{"compound": "InGa5Al4Sb10", "space_group": "Pm", "method": "hybrid DFT (HSE06)", "remark": "doubtful: it includes the strain energy of another functional's geometry", "alloy formation enthalpy from the Cm parent compounds Ga3Al2Sb5 and In3Al2Sb5 [meV atom⁻¹]": 3.906}